Within r²SCAN+rVV10, an M-phase (P21/c) HfO2 (-111) film with 6 layers of metal ions and vacuum on both sides (with 2 H2O taken up on each face, doped with 1 Si for Hf per 44 Å² cell, dopants in the second cation layer) (remark: this method missed its lab check) is found to have an E_seg(Si) relative to a mid-film site (negative means segregation is preferred) of -0.281 eV per Si.
Within collision-limit rate theory on PBE0-D3(BJ)//ωB97X-D3(BJ), the gas-phase ligand exchange CuI + Al(N(CH3)2)3 → Cu(N(CH3)2) + Al(N(CH3)2)2I (remark: not checked against measurements; no saddle was found, and the real rate may be far lower; the pair may be trapped as a complex) is found to have an upper-bound log₁₀[k∞(100 °C)/(cm³ molec⁻¹ s⁻¹)] of -24.2, an upper-bound log₁₀[k∞(200 °C)/(cm³ molec⁻¹ s⁻¹)] of -20.6, an upper-bound log₁₀[k∞(300 °C)/(cm³ molec⁻¹ s⁻¹)] of -18.3 and an upper-bound log₁₀[k∞(400 °C)/(cm³ molec⁻¹ s⁻¹)] of -16.7.
Within PBE0-D3(BJ)//ωB97X-D3(BJ), the protonolysis reaction Sc(OH)2Br(g) + H2O(g) → Sc(OH)3(g) + HBr(g) (remark: the same calculation in ωB97M-V missed its lab check on transition metals' reaction enthalpies; a structure keeps a stray imaginary mode) is found to have a ΔHr(T = 298 K) of 56.8 kJ/mol.
cyclo[CCHCH(O)CHCH](ads) + O(ads) → cyclo[CCCHCH(O)CH](ads) + OH(ads) on Ir(100) was studied in rev-vdW-DF2 (remark: not checked against measurements), where its reaction energy E_rxn, non-interacting separate adsorbates equals -0.11 eV.
Al,P-codoped polar orthorhombic Hf0.5Zr0.5O2 (Pca2₁) with 3.12% Al and 3.12% P on the cation sites (zero pressure, one Hf15Zr15AlPO64 SQS) was studied in r²SCAN+rVV10, where its crystal density equals 7.922 g/cm3 and its effective phonon frequency of the polar modes equals 298 cm-1.
An O atom (bonded to 1 In, 1 Ga and 1 Zn; 2.84 Å from the defect) at an O vacancy (charge +2; the missing O was bonded to 2 Ga and 2 Zn; nearest metals Ga at 1.7 Å, Zn at 2.1 Å, Ga at 2.5 Å, Zn at 2.7 Å and Ga at 3.1 Å) in amorphous InGaZnO4 of low density (4.75 g/cm³) was studied in LAK on r²SCAN geometries (remark: such values missed their lab check; a learned potential made the glass; includes a lasting rearrangement of the glass), where its ¹⁷O quadrupolar coupling constant C_Q equals 3.78 MHz.
an adsorbed Zr monomer on ML 1T-ZrS2 was studied in HSE06//r²SCAN+rVV10 (remark: the same calculation in r2SCAN+rVV10 missed its lab check on barriers; the program warned about an electronic state; may depend on the cell and k-mesh; assumes that the spin changes freely along the path), where its lowest hopping diffusion barrier equals 1.118 eV.
The point defect Rh_i in β-trisilicon tetranitride (charge +1, spin 1, about S6 symmetry, nucleus: Si with 4 N at 1.72 to 1.76 Å, 3.47 Å from the atom with the most spin, mean of 6 alike) was studied in r²SCAN on HSE06 geometries (remark: the isotropic part lacks core polarization), where its isotropic ²⁹Si hyperfine parameter A_iso equals 1.80 MHz and its ²⁹Si anisotropic HFCC A_aniso (A∥ = A_iso + 2A_aniso) equals -0.31 MHz.
Within HSE06 ΔSCF on r²SCAN geometries, a Zn atom (with a share of the trapped electrons; neighbours O at 2.00, 2.09 and 2.17 Å; nearest metal Ga at 2.44 Å; 5.45 Å from the defect) at an O vacancy holding one H (charge -1; as H on metal; the missing O was bonded to 2 Ga and 1 Zn; nearest metals Zn at 1.7 Å, Ga at 1.9 Å, Zn at 2.5 Å, Zn at 3.0 Å and Ga at 3.1 Å) in amorphous GaZnO_x (Ga/Zn = 1/1) (remark: not checked against measurements; a learned potential made the glass; metals trap two of the electrons; includes a lasting rearrangement of the glass; without the cell's charged background, about 0.2 eV higher per unit of positive charge) is found to have a Zn 2p binding energy relative to the average for zinc in the defect-free film of 0.00 eV.
Within HSE06 ΔSCF on r²SCAN+rVV10 geometries, a surface Hf atom (bonded to 6 O, and to N of the adsorbate; 1.1 Å below the adsorbate-free surface's top heavy atom) beside the adsorbed product of the step O-Hf(C5H5)(NMe2)2* + H2O → O-Hf(C5H5)(NMe2)(OH)* + HNMe2 (earlier: HfCp(NMe2)3 binds at O-H and loses NMe2 as HNMe2) on hydroxylated monoclinic HfO2(001), with 7.6 bridging OH per nm² (coverage 0.95 per nm²) (remark: its lab check passed, but had no case like this; the product may have lower forms; less sure for a transition metal in a compound) is found to have an EB(Hf 4f7/2) − EB(substrate Hf 4f7/2) of 0.16 eV.
oxygen vacancy near the HfO2/GaN(0001) interface (N-face (000-1) GaN/a-HfO2 interface 2, site 4.7 Å into the HfO2, bonded to 3 Hf) was studied in r2SCAN meta-GGA (remark: one site in one model; one charge is only metastable; the glass itself may hold the carrier; not converged with the cell's size; a lower structure may be missing; the same calculation in HSE06 missed its lab check), where its defect transition level (+2/+1) above EV of GaN equals 3.18 eV and its defect transition level (+2/0) above EV of GaN equals 2.93 eV.
Within HSE06 hybrid DFT, the point defect Co_Al in rhombohedral lanthanum aluminium oxide in R-3c, #167 (spin-polarized, total moment 1 μB at charge state +1 and 0 μB at charge state 0) (remark: such values missed their lab check) is found to have a reorganisation energy λ for q = +1, starting at the q = 0 equilibrium geometry of 0.78 eV, a Huang–Rhys factor on the q = +1 potential energy surface, starting from the q = 0 structure of 15, an effective harmonic phonon energy of the q = +1 potential energy curve in the +1/0 configuration coordinate diagram of 43 meV, a reorganisation energy λ for q = 0, starting at the q = +1 equilibrium geometry of 0.81 eV, a Huang–Rhys factor on the q = 0 potential energy surface, starting from the q = +1 structure of 15 and an effective harmonic phonon energy of the q = 0 potential energy curve in the +1/0 configuration coordinate diagram of 45 meV.
Hf on Al's site next to Zn on Al's site in α-Al2O3 in R-3c (charge 0, atom: Zn with 6 O at 1.90 to 2.31 Å, part of the defect) was studied in r2SCAN meta-GGA, where its Zn Bader charge q (ground state) equals 1.33 e.
the reaction of H3PO4 with GeCl(OH)2–OGeH3 (model compound for GeO2) that cleaves the Ge–O linkage in aqueous solution (associative pathway, 3 additional explicit waters, etchant concentration 1 mol/L) was studied in r²SCAN-D4/SMD//B3LYP-D4 (remark: this method missed its lab check; the change with temperature is unreliable), where its common logarithm of the transition-state theory (TST) rate per bond per second in 1 molar etchant at 80 °C equals 7.8 and its common logarithm of the transition-state theory (TST) rate per bond per second in 1 molar etchant at 160 °C equals 6.7.
An ordered monolayer of the amine C8H19N (R-NH2 → RNH2*, R = octyl) on clean Ti(0001) (5.39 molecules/nm², 2 per cell) was studied in r²SCAN+rVV10 on rev-vdW-DF2 geometries (remark: not checked against measurements; r2SCAN+rVV10's magnetism here may be an artefact), where its work function of the unfunctionalized surface equals 4.63 eV.
Within RPBE-D3(0) on r²SCAN+rVV10 geometries, one S atom on a free-standing graphene sheet bearing a Stone–Wales defect (activated complex for permeation) (remark: bonds of the sheet break open; the atom heals the defect) is found to have a largest absolute site moment pointing against the main moment, in its PAW sphere of 0.35 Bohr magnetons and a maximum local moment magnitude, PAW-sphere integrated of 0.44 Bohr magnetons.
Within RPBE on r²SCAN+rVV10 geometries, an MFM capacitor at V = 0 (film: Pca21 HfO2 (111), both electrodes: Ru (0001)) (6 cation planes thick, hcp Ru strained to fit the film, abrupt single-domain model, polarization counted from cubic fluorite, with 1/2 O added for each outermost cation at its top interface, polarized away from the top interface) (remark: not checked against measurements; includes any change in the interface's reconstruction) is found to have a ΔE vs. stoichiometric interface (ref. O2, 0 K, no correction) of -1.97 eV per O added.
The reaction Na-O + H2 → Na-H + H-O of one molecule with one Na-O bond in Na2Si2O5 with an amorphous structure (attack at Na in 5-fold O coordination, breaking a typical 2.23 Å bond to O, which has 1 Si and 3 Na nearest neighbors and bond angles of 97°, 97° and 134° with that bond) was studied in r²SCAN+rVV10 (remark: not checked against measurements; a learned potential made the glass; the search is unsure in glasses with a metal), where its pre-reaction complex (PRC) formation energy from the free gas molecule and the empty glass host equals -0.16 eV.
Y_Al-N_i in wurtzite aluminium nitride (net charge -3 e) was studied in r2SCAN meta-GGA, where its Q_Al (Bader, single atom at r = 3.1 Å from the defect centre) equals 2.41 e, its Q_N (Bader, single atom at r = 3.3 Å from the defect centre) equals -2.33 e, its Q_Al (Bader, single atom at r = 3.4 Å from the defect centre) equals 2.39 e, its Q_N (Bader, single atom at r = 3.8 Å from the defect centre) equals -2.41 e and its average net Bader charge of 2 aluminum atoms at a distance of 4.7 Å from the defect centre equals 2.39 e.
The removal of one surface atom as H2O(g) on initially bare anatase TiO2(001), after adsorbing 10.9 HBr per nm² (1.28 nm² cell) was studied in RPBE//r²SCAN+rVV10 (remark: not checked against measurements; a lower structure may exist; a rebuilt layer, which a real surface needn't reach; an upper bound; the starting surface has a lower form), where its ΔE_removal at the most favorable site found, with any ligands drawn from the surface equals -0.05 eV.
Within HSE06 hybrid DFT, O vacancy with added N near the amorphous HfO2/amorphous Al2O3 interface (d_int = 0.1 Å (in a-Al2O3, from interface #1)) (remark: one site in one model; not checked against measurements) is found to have an E_bind of N (isolated-atom reference, positive = stable against loss of the atom), same charge 0 with and without the atom of 6.48 eV.
B_Ge-v_Ge in diamond-cubic germanium (spin-polarized, total moment 1 μB at charge state -2 and 0 μB at charge state -3) was studied in HISS (remark: the pair isn't bound at some charges), where its mass-weighted displacement ΔQ between charge states -2 and -3 equals 2.83 amu^½ Å and its peak atomic displacement for the -2/-3 charge-state pair equals 0.21 Å.
Within DFT (PBEsol), a superlattice of alternating (001) layers of anatase TiO2 and SnO2 (sublayers of 2 and 1 cation planes, respectively, stress-free I41/amd structure) (remark: not checked against measurements) is found to have a calculated band gap Eg of 2.22 eV.
Within TASK, the O interstitial at SiO2/polar Al0.25Ga0.75N interfaces (2.4 Å into the Al0.25Ga0.75N from interface 2, the N face, (000-1), of Al0.25Ga0.75N against SiO2, bonded to 2 Al + 2 Ga at charge +2, bonded to 2 Al + 1 Ga at charge -2) (remark: one site in one model; includes a wider rearrangement of the stack; the defect moves or rebonds away from this site; its depth differs with its charge; the same calculation in HSE06 missed its lab check) is found to have a Hubbard U of the defect level, U_eff, with q = +1 as the middle charge state of -0.16 eV and a Hubbard U of the defect level, U_eff, with q = 0 as the middle charge state of 1.14 eV.